DFT results

A Pt substitutional on Ti in anatase (titania) was studied in DD-RSH-CAM (remark: a further charge may be stable), where its lowest charge state that is stable equals -2 e.